DFT results

| formula | system | method | remark | result |
|---|---|---|---|---|
| (100)-oriented Si (2×1 reconstruction, starting termination of one H per dimer atom, subsequent HCl uptake of 0.8 nm⁻²) | recoil ejection of SiH2 from the surface, T = 0 K, supercell area 1.18 nm², outward normal recoil of the whole SiH2 species, with its Si atom 1.78 Å deeper than the topmost atom and 2 Si–Si bonds to the surface | r2SCAN+rVV10 on r2SCAN geometries | the same calculation in r2SCAN missed its lab check on differences between elements' cohesive energies | single-point removal energy of neutral SiH2 with no geometry optimization 5.17 eV |
| Si0.5Ge0.5(100)-(2×1), with one H on each dimer atom, then modified (H replaced by F: 4.9 per nm²) | recoil ejection of SiF3 from the surface, outward momentum normal to the surface imparted to the entire SiF3 moiety, attached via 1 Si–Ge bond with its Si lying 0.89 Å beneath the topmost atom, 1.22 nm² simulation cell, 0 K | r2SCAN+rVV10 on r2SCAN geometries | not checked against measurements | single-point removal energy of neutral SiF3 with no geometry optimization 3.06 eV |
| α-quartz SiO2(10-10) with 7.6 vicinal silanols per nm² | recoil ejection of H from the surface, H recoil perpendicular to and away from the surface, outermost site, 1 H–O surface bond, cell area 1.31 nm², 0 K | RPBE on r2SCAN geometries | not checked against measurements | ΔE for removal of neutral H to infinity (all atoms frozen) 5.49 eV |